Within a photodiode's simulation (drift-diffusion, with HSE06's gap and AMSET on r2SCAN's bands), Cd2SeS (space group Pna21) (wavelength: 405, thickness: 500, diameter: 20, bias: 1.2, gap: HSE06, bands: semilocal) is found to have a photodiode bandwidth of 33.44 GHz, a quantum efficiency at 405 nm of 99 %, a bandwidth-efficiency product of 33.08 GHz and a saturation current density of 5616.0 A/cm².
Within a photodiode's simulation (drift-diffusion, with HSE06's gap and AMSET on r2SCAN's bands), WSnCaO6 (space group P312) (wavelength: 193, thickness: 2000, diameter: 80, bias: 5, gap: HSE06, bands: semilocal) is found to have a photodiode bandwidth of 1.47 GHz, a quantum efficiency at 193 nm of 100 %, a bandwidth-efficiency product of 1.47 GHz and a saturation current density of 182.4 A/cm².